First-principles data

| formula | space group | system | functional | remark | surface energy [J/m²] |
|---|---|---|---|---|---|
| Cd3Zn2S3Te2 | Cm | (010) surface, 6.3 Å film | AM05 | doubtful: it includes the strain energy of another functional's geometry | 0.3 |
| MgZn2Al2 | I4/mmm | (100) surface, 9.7 Å film | DFT-LDA | doubtful: it includes the strain energy of another functional's geometry | 1.2 |
| Li2CuSn2 | I41/amd | (001) surface, 9.6 Å film | r²SCAN | - | 1.0 |
| ThZrTiO6 (thorium zirconium titanium oxide) | Cm, #8 | (010) face, thickness t = 7.8 Å | SevenNet-0 (machine-learned potential) | - | 0.8 |